Computed values

[r2SCAN on HSE06 geometries] wurtzite AlN (P6_3mc), zirconium–hydrogen defect pair (Zr_Al–H_i), charge -1, spin 1/2, about Cs symmetry, nucleus: Al with 4 N at 1.81 to 1.90 Å, 3.23 Å from the atom with the most spin, mean of 2 alike (remark: the sign means little, as η is near 1): quadrupole coupling constant C_Q(²⁷Al) = 3.70 MHz
[HSE06] corundum (Al2O3), osmium on the aluminum site (OsAl), charge +2, spin 3/2, about C3 symmetry, nucleus: Al with 6 O at 1.84 to 1.98 Å, 3.52 Å from the atom with the most spin, mean of 3 alike (remark: the sign means little, as η is near 1): quadrupole coupling constant C_Q(²⁷Al) = 2.52 MHz, asymmetry parameter η = 0.97